compound & space group & method & result \\
\hline
LiHoGe & #189 & r2SCAN meta-GGA & volume 20.0 Å³/atom \\
BaHgS2 & Pmc21 & r²SCAN+rVV10 & enthalpy of formation -1.40 eV/atom \\